Mg5CdO6 [C2/m]; r²SCAN+rVV10; density-of-states mass of the electrons: 0.34 mₑ; density-of-states mass of the holes: 1.72 mₑ; electrons' least distance to the next band, among the states near their edge: 3.51 eV; electron mass in the lightest direction: 0.35 mₑ; electron mass in the heaviest direction: 0.35 mₑ; distance from the electrons' edge to the other spin's: 0.00 eV
barium yttrium sulfide BaY₂S₄ [Pnma]; r2SCAN; density-of-states mass of the electrons: 0.61 mₑ; density-of-states mass of the holes: 1.44 mₑ; electrons' least distance to the next band, among the states near their edge: 0.25 eV; electron mass in the lightest direction: 0.32 mₑ; electron mass in the heaviest direction: 1.11 mₑ; distance from the electrons' edge to the other spin's: 0.00 eV
silver bismuth chloride Ag₃BiCl₆ [R3̄]; r2SCAN; density-of-states mass of the electrons: 0.79 mₑ; density-of-states mass of the holes: 2.56 mₑ; mean hole mass in r2SCAN: 1.21 mₑ; electrons' least distance to the next band, among the states near their edge: 0.86 eV; electron mass in the lightest direction: 0.54 mₑ; electron mass in the heaviest direction: 1.63 mₑ
beta-NaFeO2-type LiGaS₂; r²SCAN+rVV10; density-of-states mass of the electrons: 0.45 mₑ; density-of-states mass of the holes: 1.37 mₑ; electrons' least distance to the next band, among the states near their edge: 0.36 eV; electron mass in the lightest direction: 0.38 mₑ; electron mass in the heaviest direction: 0.62 mₑ; distance from the electrons' edge to the other spin's: 0.00 eV
Tl2PbW2O8 [R-3m]; r²SCAN+rVV10; density-of-states mass of the electrons: 4.28 mₑ; density-of-states mass of the holes: 6.27 mₑ; electrons' least distance to the next band, among the states near their edge: 0.40 eV; electron mass in the lightest direction: 1.11 mₑ; electron mass in the heaviest direction: 1.22 mₑ; distance from the electrons' edge to the other spin's: 0.00 eV
zinc beryllium selenide Zn₃BeSe₄ [P4̄3m]; a calculation of effective masses (r²SCAN on HSE06's structure, without spin-orbit coupling); density-of-states mass of the electrons: 0.16 mₑ; density-of-states mass of the holes: 2.55 mₑ; mean hole mass: 0.76 mₑ; electrons' least distance to the next band, among the states near their edge: 0.88 eV; electron mass in the lightest direction: 0.17 mₑ; electron mass in the heaviest direction: 0.17 mₑ
ordered Hg₀.₂Zn₀.₈S [R3m]; r²SCAN+rVV10, without spin-orbit coupling, at 300 K; density-of-states mass of the electrons: 0.19 mₑ; density-of-states mass of the holes: 2.68 mₑ
double perovskite Sr₂CoNbO₆ [Fm3̄m]; r²SCAN+U, without spin-orbit coupling, at 300 K; density-of-states mass of the electrons: 4.88 mₑ; density-of-states mass of the holes: 16.52 mₑ